When the breaking of the germanium-germanium bond in GeH(GeH3)F-GeH3 (a molecular model of germanium) by the OH⁻ ion in water (3 further explicit waters, etchant at 1 mol/L, associative path) is calculated with PBE0-D3(BJ)/SMD//B3LYP-D4 (remark: this method missed its lab check), the Gibbs energy of the reactant complex relative to the separated reactants (25 °C) is 26.2 kJ/mol, the Gibbs energy of the first intermediate relative to the separated reactants (adduct, 25 °C) is 4.0 kJ/mol, the Gibbs energy of the second intermediate relative to the separated reactants (with the bond broken and a new group on the center, 25 °C) is 61.0 kJ/mol, the Gibbs energy of the third transition state relative to the separated reactants (H transfer, 25 °C) is 80.6 kJ/mol and the Gibbs energy of the product complex relative to the separated reactants (25 °C) is 6.5 kJ/mol.
We ran DLPNO-CCSD(T)/CBS//B3LYP-D4 plus ωB97M-V/SMD solvation on aqueous-phase Si-N cleavage by HF + HCl in SiF3-NHSiH3 (SiN cluster model) (3 further explicit waters, etchant at 1 mol/L, its parts already together, associative path) (remark: this method missed its lab check) and found that its Gibbs energy of the reactant complex relative to the separated reactants (25 °C) is 26.0 kJ/mol, its Gibbs energy of the first transition state relative to the separated reactants (Si-F forms, 25 °C) is 36.2 kJ/mol, its Gibbs energy of the first intermediate relative to the separated reactants (adduct, 25 °C) is 21.0 kJ/mol, its Gibbs energy of the second intermediate relative to the separated reactants (adduct, 25 °C) is -26.9 kJ/mol, its Gibbs energy of the third transition state relative to the separated reactants (Si-O forms and H transfer, 25 °C) is -17.5 kJ/mol and its Gibbs energy of the third intermediate relative to the separated reactants (adduct, 25 °C) is -44.2 kJ/mol.
When the aqueous cleavage of the Si-O bond of SiH2(OH)-OSiH3 (a cluster model of hydrogen silsesquioxane) by F⁻ (3 further explicit waters, etchant at 1 mol/L, associative path) is calculated with DLPNO-CCSD(T)/CBS//B3LYP-D4 plus ωB97M-V/SMD solvation (remark: this method missed its lab check), the Gibbs energy of the reactant complex relative to the separated reactants (25 °C) is 28.3 kJ/mol, the Gibbs energy of the first transition state relative to the separated reactants (Si-F forms, 25 °C) is 50.7 kJ/mol, the Gibbs energy of the intermediate relative to the separated reactants (adduct, 25 °C) is 24.5 kJ/mol and the Gibbs energy of the product complex relative to the separated reactants (25 °C) is 37.5 kJ/mol.
When HF attack on Si(OH)3-CH2SiH3 (a cluster representing SiC or SiCO) in water leading to Si–C cleavage (3 further explicit waters, etchant at 1 mol/L, dissociative path) is calculated with DLPNO-CCSD(T)/CBS//B3LYP-D4 plus ωB97M-V/SMD solvation (remark: this method missed its lab check), the Gibbs energy of the reactant complex relative to the separated reactants (25 °C) is 19.6 kJ/mol, the Gibbs energy of the first transition state relative to the separated reactants (H transfer, 25 °C) is 165.4 kJ/mol, the Gibbs energy of the first intermediate relative to the separated reactants (with the bond whole, 25 °C) is 166.7 kJ/mol, the Gibbs energy of the second intermediate relative to the separated reactants (with the bond broken and nothing in its place, 25 °C) is 124.8 kJ/mol and the Gibbs energy of the product complex relative to the separated reactants (25 °C) is -85.0 kJ/mol.
We ran ωB97M-V/C-PCM//B3LYP-D4 on aqueous-phase oxidation of the germanium–hydrogen bond of Ge(GeH3)F2-H, a cluster representing germanium, by peroxyacetic acid (3 further explicit waters, etchant at 1 mol/L, one-step oxidation) (remark: this method missed its lab check) and found that its Gibbs energy of the reactant complex relative to the separated reactants (25 °C) is 23.4 kJ/mol and its Gibbs energy of the product complex relative to the separated reactants (25 °C) is -355.5 kJ/mol.
When the H3O⁺-promoted hydrolysis of the Si–N bond of the Si3N4 model cluster Si(NH2)2F-NHSiH3 in water (6 further explicit waters, etchant at 1 mol/L, associative path) is calculated with LC-ωPBE-D3(BJ)/SMD//B3LYP-D4 (remark: this method missed its lab check), the Gibbs energy of the reactant complex relative to the separated reactants (25 °C) is 1.5 kJ/mol, the Gibbs energy of the first transition state relative to the separated reactants (Si-O forms, 25 °C) is 15.3 kJ/mol, the Gibbs energy of the first intermediate relative to the separated reactants (adduct, 25 °C) is -17.6 kJ/mol, the Gibbs energy of the second intermediate relative to the separated reactants (adduct, 25 °C) is -23.0 kJ/mol, the Gibbs energy of the third transition state relative to the separated reactants (2 H transfers, 25 °C) is -24.3 kJ/mol and the Gibbs energy of the third intermediate relative to the separated reactants (adduct, 25 °C) is -63.2 kJ/mol.
We ran ωB97M-V/C-PCM//B3LYP-D4 on the aqueous oxidation of the Si-Si bond of SiHF-Si on an edge of a ten-atom cage cut from silicon and capped with H, as on a (100) face (a cluster model of silicon) by peracetic acid (3 further explicit waters, etchant at 1 mol/L, multistep oxidation) (remark: this method missed its lab check) and found that its Gibbs energy of the reactant complex relative to the separated reactants (25 °C) is 26.4 kJ/mol, its Gibbs energy of the intermediate relative to the separated reactants (adduct, 25 °C) is 53.0 kJ/mol and its Gibbs energy of the product complex relative to the separated reactants (25 °C) is -476.9 kJ/mol.
We ran ωB97M-V/C-PCM//B3LYP-D4 on the aqueous cleavage of the Sn-O bond of Sn(CH3)(OH)2-OSn(OH)2CH3 (a cluster model of a tin-oxo resist) by water (3 further explicit waters, in pure water, hydrolysis) (remark: this method missed its lab check; includes the metal's uptake of water; the metal may hold too few waters; forms with a further bridge, which can be much lower, were left out) and found that its Gibbs energy of the reactant complex relative to the separated reactants (25 °C) is 4.0 kJ/mol, its Gibbs energy of the transition state relative to the separated reactants (Sn-O breaks, 25 °C) is 19.7 kJ/mol and its Gibbs energy of the product complex relative to the separated reactants (25 °C) is 12.2 kJ/mol.
When the aqueous cleavage of the Si-N bond of Si(OH)3-N(SiH3)2 (a cluster model of silicon nitride) by water (helped by H3PO4) (3 further explicit waters, etchant at 1 mol/L, associative path) is calculated with ωB97M-V/C-PCM//B3LYP-D4 (remark: this method missed its lab check), the Gibbs energy of the reactant complex relative to the separated reactants (25 °C) is 15.3 kJ/mol, the Gibbs energy of the first transition state relative to the separated reactants (Si-O forms, 25 °C) is 74.9 kJ/mol, the Gibbs energy of the first intermediate relative to the separated reactants (adduct, 25 °C) is 52.9 kJ/mol, the Gibbs energy of the second intermediate relative to the separated reactants (adduct, 25 °C) is 39.7 kJ/mol and the Gibbs energy of the product complex relative to the separated reactants (25 °C) is 0.6 kJ/mol.
When the aqueous cleavage of the Al-Sb bond of Al(OH)2(H2O)-SbH2 (a cluster model of AlSb) by OH⁻ (3 further explicit waters, etchant at 1 mol/L, hydrolysis) is calculated with LC-ωPBE-D3(BJ)/SMD//B3LYP-D4 (remark: this method missed its lab check; includes the metal's uptake of water; the metal may hold too few waters), the Gibbs energy of the reactant complex relative to the separated reactants (25 °C) is -57.4 kJ/mol, the Gibbs energy of the first transition state relative to the separated reactants (Al-Sb breaks, 25 °C) is -47.4 kJ/mol, the Gibbs energy of the intermediate relative to the separated reactants (with the bond broken and no new group other than water on the metal, 25 °C) is -60.1 kJ/mol, the Gibbs energy of the second transition state relative to the separated reactants (H transfer, 25 °C) is -51.9 kJ/mol and the Gibbs energy of the product complex relative to the separated reactants (25 °C) is -124.9 kJ/mol.
We ran r2SCAN-D4/SMD//B3LYP-D4 on aqueous-phase rupture of the Al–N linkage in Al(OH)2(H2O)-NHAl(OH)2(H2O), a cluster mimicking AlN, by a pair of HF molecules (3 further explicit waters, etchant at 1 mol/L, its parts already together, a path on which the metal first binds the new group) (remark: this method missed its lab check; includes the metal's uptake of water; the metal may hold too few waters; forms with a further bridge, which can be much lower, were left out) and found that its Gibbs energy of the reactant complex relative to the separated reactants (25 °C) is -29.6 kJ/mol, its Gibbs energy of the first transition state relative to the separated reactants (Al-F forms and H transfer, 25 °C) is -6.1 kJ/mol, its Gibbs energy of the first intermediate relative to the separated reactants (with the bond whole and a new group other than water on the metal, 25 °C) is -62.4 kJ/mol, its Gibbs energy of the second transition state relative to the separated reactants (Al-F forms, 25 °C) is -27.9 kJ/mol, its Gibbs energy of the second intermediate relative to the separated reactants (with the bond whole and a new group other than water on the metal, 25 °C) is -101.3 kJ/mol and its Gibbs energy of the product complex relative to the separated reactants (25 °C) is -130.8 kJ/mol.
When OH⁻-mediated Hf–O bond scission in the HfO2 model cluster Hf(OH)3-OHf(OH)3 in water (1 further explicit water, etchant at 1 mol/L, hydrolysis) is calculated with LC-ωPBE-D3(BJ)/SMD//B3LYP-D4 (remark: this method missed its lab check; includes the metal's uptake of water; the metal may hold too few waters; with so few waters the separated reactants lie too high, so the etchant seems too reactive; forms with a further bridge, which can be much lower, were left out), the Gibbs energy of the reactant complex relative to the separated reactants (25 °C) is -100.8 kJ/mol, the Gibbs energy of the transition state relative to the separated reactants (Hf-O breaks, 25 °C) is -42.8 kJ/mol and the Gibbs energy of the product complex relative to the separated reactants (25 °C) is -45.9 kJ/mol.
When aqueous Si-O scission with HF as the etching species (Si(OH)3-OSiF3 cluster for SiO2) (3 further explicit waters, etchant at 1 mol/L, associative path) is calculated with LC-ωPBE-D3(BJ)/SMD//B3LYP-D4 (remark: this method missed its lab check), the Gibbs energy of the reactant complex relative to the separated reactants (25 °C) is 19.5 kJ/mol, the Gibbs energy of the first transition state relative to the separated reactants (Si-F forms and 2 H transfers, 25 °C) is 42.9 kJ/mol, the Gibbs energy of the intermediate relative to the separated reactants (adduct, 25 °C) is 21.6 kJ/mol, the Gibbs energy of the second transition state relative to the separated reactants (Si-O breaks and H transfer, 25 °C) is 47.1 kJ/mol and the Gibbs energy of the product complex relative to the separated reactants (25 °C) is 8.6 kJ/mol.
We ran ωB97M-V/SMD//B3LYP-D4 on the aqueous cleavage of the Si-Si bond of SiH2(SiH3)-SiH3 (a cluster model of silicon) by F⁻ with NH4⁺ (3 further explicit waters, etchant at 1 mol/L, its parts already together, associative path) (remark: this method missed its lab check) and found that its Gibbs energy of the reactant complex relative to the separated reactants (25 °C) is 30.0 kJ/mol, its Gibbs energy of the first transition state relative to the separated reactants (Si-F forms, 25 °C) is 62.3 kJ/mol, its Gibbs energy of the first intermediate relative to the separated reactants (adduct, 25 °C) is 55.1 kJ/mol, its Gibbs energy of the second intermediate relative to the separated reactants (with the bond broken and a new group on the center, 25 °C) is 95.7 kJ/mol, its Gibbs energy of the third transition state relative to the separated reactants (Si-O forms and 2 H transfers, 25 °C) is 108.1 kJ/mol and its Gibbs energy of the product complex relative to the separated reactants (25 °C) is -26.8 kJ/mol.
We ran r2SCAN-D4/SMD//B3LYP-D4 on the aqueous cleavage of the Si-O bond of Si(OSiH3)2(CH3)-OSiH3 (a cluster model of a low-k organosilicate) by two HF (3 further explicit waters, etchant at 1 mol/L, its parts already together, direct path with no adduct) (remark: this method missed its lab check) and found that its Gibbs energy of the reactant complex relative to the separated reactants (25 °C) is 30.8 kJ/mol, its Gibbs energy of the transition state relative to the separated reactants (Si-F forms, Si-O breaks and 5 H transfers, 25 °C) is 65.4 kJ/mol and its Gibbs energy of the product complex relative to the separated reactants (25 °C) is 28.3 kJ/mol.
We ran LC-ωPBE-D3(BJ)/SMD//B3LYP-D4 on HF2⁻-mediated Si–Ge bond scission in the SiGe model cluster SiH(GeH3)2-GeH3 in water (3 further explicit waters, etchant at 1 mol/L, associative path) (remark: this method missed its lab check) and found that its Gibbs energy of the reactant complex relative to the separated reactants (25 °C) is 28.3 kJ/mol, its Gibbs energy of the first transition state relative to the separated reactants (Si-F forms and 2 H transfers, 25 °C) is 79.5 kJ/mol, its Gibbs energy of the first intermediate relative to the separated reactants (adduct, 25 °C) is 72.3 kJ/mol, its Gibbs energy of the second intermediate relative to the separated reactants (with the bond broken and a new group on the center, 25 °C) is 110.6 kJ/mol, its Gibbs energy of the third transition state relative to the separated reactants (Si-F forms and H transfer, 25 °C) is 116.1 kJ/mol and its Gibbs energy of the third intermediate relative to the separated reactants (with the bond broken and a new group on the center, 25 °C) is 112.7 kJ/mol.
When the aqueous cleavage of the Si-N bond of Si(OH)3-NHSiH3 (a cluster model of silicon nitride) by water (helped by F⁻) (3 further explicit waters, etchant at 1 mol/L, direct path with no adduct) is calculated with ωB97M-V/SMD//B3LYP-D4 (remark: this method missed its lab check), the Gibbs energy of the reactant complex relative to the separated reactants (25 °C) is 11.9 kJ/mol, the Gibbs energy of the transition state relative to the separated reactants (Si-O forms, Si-N breaks and H transfer, 25 °C) is 75.1 kJ/mol and the Gibbs energy of the product complex relative to the separated reactants (25 °C) is -14.4 kJ/mol.
When the Y-O hydrolysis step in acidic wet etching of Y2O3 (modeled by the Y(OH)F(H2O)-OY(OH)2(H2O) cluster) with aqueous H3O⁺ (3 further explicit waters, etchant at 1 mol/L, hydrolysis) is calculated with r2SCAN-D4/SMD//B3LYP-D4 (remark: this method missed its lab check; includes the metal's uptake of water; the metal may hold too few waters; forms with a further bridge, which can be much lower, were left out), the Gibbs energy of the reactant complex relative to the separated reactants (25 °C) is -112.3 kJ/mol, the Gibbs energy of the transition state relative to the separated reactants (Y-O breaks, 25 °C) is -73.6 kJ/mol and the Gibbs energy of the product complex relative to the separated reactants (25 °C) is -85.7 kJ/mol.
We ran LC-ωPBE-D3(BJ)/SMD//B3LYP-D4 on the H2SO4-promoted aqueous-phase hydrolysis of the Si-O linkage in the SiF3-OSiH3 cluster representing SiO2 (3 further explicit waters, etchant at 1 mol/L, its parts already together, associative path) (remark: this method missed its lab check) and found that its Gibbs energy of the reactant complex relative to the separated reactants (25 °C) is 29.4 kJ/mol, its Gibbs energy of the first transition state relative to the separated reactants (Si-O forms, 25 °C) is 49.2 kJ/mol, its Gibbs energy of the first intermediate relative to the separated reactants (adduct, 25 °C) is 25.7 kJ/mol, its Gibbs energy of the second intermediate relative to the separated reactants (adduct, 25 °C) is 38.3 kJ/mol, its Gibbs energy of the third transition state relative to the separated reactants (H transfer, 25 °C) is 41.5 kJ/mol and its Gibbs energy of the third intermediate relative to the separated reactants (adduct, 25 °C) is 35.9 kJ/mol.
When the aqueous oxidation of the Si-Si bond of Si(BH3⁻)(SiH3)(OH)-SiH3 (a cluster model of silicon with boron) by H2O2 (3 further explicit waters, etchant at 1 mol/L, one-step oxidation) is calculated with LC-ωPBE-D3(BJ)/SMD//B3LYP-D4 (remark: this method missed its lab check), the Gibbs energy of the reactant complex relative to the separated reactants (25 °C) is 16.2 kJ/mol, the Gibbs energy of the transition state relative to the separated reactants (2 Si-O bonds form, Si-Si breaks, O-O breaks and 5 H transfers, 25 °C) is 155.0 kJ/mol and the Gibbs energy of the product complex relative to the separated reactants (25 °C) is -497.0 kJ/mol.
We ran ωB97M-V/C-PCM//B3LYP-D4 on the aqueous cleavage of the Sc-N bond of Sc(OH)2(H2O)-NHSc(OH)2(H2O) (a cluster model of ScN) by acid hydrolysis with H3O⁺ (3 further explicit waters, etchant at 1 mol/L, hydrolysis) (remark: this method missed its lab check; includes the metal's uptake of water; the metal may hold too few waters; forms with a further bridge, which can be much lower, were left out) and found that its Gibbs energy of the reactant complex relative to the separated reactants (25 °C) is -132.2 kJ/mol, its Gibbs energy of the transition state relative to the separated reactants (Sc-N breaks and H transfer, 25 °C) is -64.0 kJ/mol and its Gibbs energy of the product complex relative to the separated reactants (25 °C) is -154.6 kJ/mol.
When the aqueous cleavage of the Si-N bond of Si(NHSiH3)2F-NHSiH3 (a cluster model of silicon nitride) by water (helped by ethylenediamine) (3 further explicit waters, etchant at 1 mol/L, associative path) is calculated with r2SCAN-D4/SMD//B3LYP-D4 (remark: this method missed its lab check), the Gibbs energy of the reactant complex relative to the separated reactants (25 °C) is 21.5 kJ/mol, the Gibbs energy of the first transition state relative to the separated reactants (Si-O forms, 25 °C) is 43.4 kJ/mol, the Gibbs energy of the first intermediate relative to the separated reactants (adduct, 25 °C) is 18.9 kJ/mol, the Gibbs energy of the second intermediate relative to the separated reactants (adduct, 25 °C) is 2.0 kJ/mol, the Gibbs energy of the third transition state relative to the separated reactants (H transfer, 25 °C) is 20.1 kJ/mol and the Gibbs energy of the third intermediate relative to the separated reactants (adduct, 25 °C) is 5.1 kJ/mol.
We ran PBE0-D3(BJ)/SMD//B3LYP-D4 on the aqueous cleavage of the Si-H bond of Si(AsH2)(SiH3)(OH)-H (a cluster model of silicon with arsenic) by HF (3 further explicit waters, etchant at 1 mol/L, associative path) (remark: this method missed its lab check) and found that its Gibbs energy of the reactant complex relative to the separated reactants (25 °C) is 13.0 kJ/mol, its Gibbs energy of the first transition state relative to the separated reactants (Si-F forms and H transfer, 25 °C) is 58.3 kJ/mol, its Gibbs energy of the intermediate relative to the separated reactants (adduct, 25 °C) is 47.0 kJ/mol, its Gibbs energy of the second transition state relative to the separated reactants (Si-H breaks and H transfer, 25 °C) is 58.4 kJ/mol and its Gibbs energy of the product complex relative to the separated reactants (25 °C) is -62.4 kJ/mol.
We ran ωB97M-V/C-PCM//B3LYP-D4 on the combined attack of HF(aq) and H3O⁺(aq) that cleaves the Si–N bond in silicon nitride modeled as the cluster Si(NHSiH3)2(NH2)-NHSiH3 (3 further explicit waters, etchant at 1 mol/L, its parts already together, associative path) (remark: this method missed its lab check) and found that its Gibbs energy of the reactant complex relative to the separated reactants (25 °C) is -39.1 kJ/mol, its Gibbs energy of the first transition state relative to the separated reactants (Si-F forms and 3 H transfers, 25 °C) is -8.2 kJ/mol, its Gibbs energy of the first intermediate relative to the separated reactants (adduct, 25 °C) is -51.9 kJ/mol, its Gibbs energy of the second intermediate relative to the separated reactants (adduct, 25 °C) is -87.1 kJ/mol, its Gibbs energy of the third transition state relative to the separated reactants (Si-N breaks, 25 °C) is -56.0 kJ/mol and its Gibbs energy of the product complex relative to the separated reactants (25 °C) is -109.3 kJ/mol.
We ran LC-ωPBE-D3(BJ)/SMD//B3LYP-D4 on the Si-Ge bond-breaking step in wet etching of SiGe (modeled by the SiF3-GeH3 cluster) by liquid water (3 further explicit waters, in pure water, associative path) (remark: this method missed its lab check) and found that its Gibbs energy of the reactant complex relative to the separated reactants (25 °C) is 24.1 kJ/mol, its Gibbs energy of the first transition state relative to the separated reactants (Si-O forms and H transfer, 25 °C) is 56.5 kJ/mol, its Gibbs energy of the intermediate relative to the separated reactants (adduct, 25 °C) is 12.5 kJ/mol, its Gibbs energy of the second transition state relative to the separated reactants (Si-Ge breaks and 2 H transfers, 25 °C) is 94.3 kJ/mol and its Gibbs energy of the product complex relative to the separated reactants (25 °C) is -72.0 kJ/mol.
We ran PBE0-D3(BJ)/SMD//B3LYP-D4 on the reaction of F⁻ with the Si(SiH3)3–Cl cluster model of halogen-etched Si that breaks the Si–Cl bond in water (3 further explicit waters, etchant at 1 mol/L, associative path) (remark: this method missed its lab check) and found that its Gibbs energy of the reactant complex relative to the separated reactants (25 °C) is 35.8 kJ/mol, its Gibbs energy of the intermediate relative to the separated reactants (adduct, 25 °C) is -12.2 kJ/mol and its Gibbs energy of the product complex relative to the separated reactants (25 °C) is -24.1 kJ/mol.
When aqueous Si-O scission with HCl as the etching species (Si(OSiH3)(OH)2-OSiH3 cluster for SiO2) (3 further explicit waters, etchant at 1 mol/L, its parts already together, associative path) is calculated with PBE0-D3(BJ)/SMD//B3LYP-D4 (remark: this method missed its lab check), the Gibbs energy of the reactant complex relative to the separated reactants (25 °C) is 9.5 kJ/mol, the Gibbs energy of the intermediate relative to the separated reactants (adduct, 25 °C) is 85.0 kJ/mol, the Gibbs energy of the second transition state relative to the separated reactants (Si-O breaks, 25 °C) is 93.3 kJ/mol and the Gibbs energy of the product complex relative to the separated reactants (25 °C) is 59.3 kJ/mol.
When the aqueous cleavage of the Ge-Si bond of Ge(SiH3)3-SiH3 (a cluster model of SiGe) by HF2⁻ (3 further explicit waters, etchant at 1 mol/L, direct path with no adduct) is calculated with PBE0-D3(BJ)/SMD//B3LYP-D4 (remark: this method missed its lab check), the Gibbs energy of the reactant complex relative to the separated reactants (25 °C) is 32.1 kJ/mol, the Gibbs energy of the transition state relative to the separated reactants (Si-F forms, Ge-F forms, Ge-Si breaks and H transfer, 25 °C) is 187.3 kJ/mol and the Gibbs energy of the product complex relative to the separated reactants (25 °C) is 67.4 kJ/mol.
When aqueous In-N scission with H3PO4 as the etching species (In(OH)2(H2O)-NHIn(OH)2(H2O) cluster for InN) (3 further explicit waters, etchant at 1 mol/L, a path on which the metal first binds the new group) is calculated with ωB97M-V/SMD//B3LYP-D4 (remark: this method missed its lab check; includes the metal's uptake of water; the metal may hold too few waters; forms with a further bridge, which can be much lower, were left out), the Gibbs energy of the reactant complex relative to the separated reactants (25 °C) is -75.0 kJ/mol, the Gibbs energy of the first transition state relative to the separated reactants (In-O forms, 25 °C) is -45.0 kJ/mol, the Gibbs energy of the first intermediate relative to the separated reactants (with the bond whole and a new group other than water on the metal, 25 °C) is -94.5 kJ/mol, the Gibbs energy of the second transition state relative to the separated reactants (In-O forms, 25 °C) is -63.8 kJ/mol, the Gibbs energy of the second intermediate relative to the separated reactants (with the bond whole and a new group other than water on the metal, 25 °C) is -83.8 kJ/mol and the Gibbs energy of the third transition state relative to the separated reactants (In-N breaks and H transfer, 25 °C) is -12.4 kJ/mol.
We ran PBE0-D3(BJ)/SMD//B3LYP-D4 on Al–O bond cleavage in the Al silicate cluster model [Al(OH)3-OSi(OH)3]⁻ by HF2⁻ in aqueous solution (3 further explicit waters, etchant at 1 mol/L, a path on which the metal first binds the new group) (remark: this method missed its lab check; continuum solvation is poor at so high a charge; includes the metal's uptake of water; the metal may hold too few waters; forms with a further bridge, which can be much lower, were left out) and found that its Gibbs energy of the reactant complex relative to the separated reactants (25 °C) is 0.3 kJ/mol, its Gibbs energy of the first transition state relative to the separated reactants (Al-F forms, 25 °C) is 34.2 kJ/mol, its Gibbs energy of the first intermediate relative to the separated reactants (with the bond whole and a new group other than water on the metal, 25 °C) is -27.3 kJ/mol, its Gibbs energy of the second transition state relative to the separated reactants (Al-F forms, 25 °C) is 0.8 kJ/mol, its Gibbs energy of the second intermediate relative to the separated reactants (with the bond whole and a new group other than water on the metal, 25 °C) is -14.6 kJ/mol and its Gibbs energy of the third transition state relative to the separated reactants (Al-O breaks, 25 °C) is 20.1 kJ/mol.
When Si–Sn oxidation by H2O2(aq) in SiGeSn modeled as the SiH3-SnH3 cluster (3 further explicit waters, etchant at 1 mol/L, multistep oxidation) is calculated with DLPNO-CCSD(T)/CBS//B3LYP-D4 plus ωB97M-V/SMD solvation (remark: this method missed its lab check), the Gibbs energy of the reactant complex relative to the separated reactants (25 °C) is 32.8 kJ/mol, the Gibbs energy of the first transition state relative to the separated reactants (Si-O forms, Si-Sn breaks and H transfer, 25 °C) is 111.4 kJ/mol, the Gibbs energy of the intermediate relative to the separated reactants (with the bond broken and a new group on the center, 25 °C) is 91.3 kJ/mol, the Gibbs energy of the second transition state relative to the separated reactants (Sn-O forms, O-O breaks and 2 H transfers, 25 °C) is 121.4 kJ/mol and the Gibbs energy of the product complex relative to the separated reactants (25 °C) is -415.4 kJ/mol.
When aqueous Ta-O scission with H2SO4 as the etching species (TaO(OH)2-OTaO(OH)2 cluster for Ta2O5) (3 further explicit waters, etchant at 1 mol/L, its parts already together, a path on which the metal first binds the new group) is calculated with ωB97M-V/SMD//B3LYP-D4 (remark: this method missed its lab check; includes the metal's uptake of water; the metal may hold too few waters; forms with a further bridge, which can be much lower, were left out), the Gibbs energy of the reactant complex relative to the separated reactants (25 °C) is -104.0 kJ/mol, the Gibbs energy of the first transition state relative to the separated reactants (Ta-O forms and H transfer, 25 °C) is -93.4 kJ/mol, the Gibbs energy of the first intermediate relative to the separated reactants (with the bond whole and a new group other than water on the metal, 25 °C) is -141.8 kJ/mol, the Gibbs energy of the second transition state relative to the separated reactants (H transfer, 25 °C) is -106.2 kJ/mol, the Gibbs energy of the second intermediate relative to the separated reactants (with the bond whole and a new group other than water on the metal, 25 °C) is -112.3 kJ/mol and the Gibbs energy of the third intermediate relative to the separated reactants (with the bond whole and a new group other than water on the metal, 25 °C) is -88.1 kJ/mol.